Simulation summary

Ba2Pd5Sn4 in Fmmm by r2SCAN => 400–700 nm absorption cross section per volume of a sphere in water in the small-particle limit 23 μm²/μm³, 700–1350 nm absorption cross section per volume of a sphere in water in the small-particle limit 8.3 μm²/μm³